transition-state theory on rev-vdW-DF2//r2SCAN+rVV10 predicts that the reaction [C4H10O2Si]H* + Ru(EtCp)2 → [C4H10O2Si]Ru(EtCp)* + EtCpH (Ru(EtCp)2 = bis(ethylcyclopentadienyl)ruthenium) at a full inhibitor layer of butyltrihydroxysilane (bound by Si(nBu)(OH)3 + H* → SiC4H11O2* + H2O; 2.8 per nm²) on a-SiO<sub>2</sub> (4.1 OH/nm²) (1.45 nm² cell, gas at 10 Pa) (remark: not checked against measurements; one patch of a glass that a learned potential made; the slab has a lower form; with estimated vibrations) has a log10 of the rate constant of desorption of the gaseous product in s⁻¹ (250 °C) of 6.5 and a log10 of the reaction probability per collision (250 °C) of -19.2.